DFT results

| formula | space group | system | functional | remark | fault energy [mJ/m²] |
|---|---|---|---|---|---|
| scandium trialuminide (Al₃Sc) | Pm3̄m | (111) coherent twin boundary, under 2% tensile biaxial strain in the plane | LDA on r2SCAN geometries | not checked against measurements | 56.4 |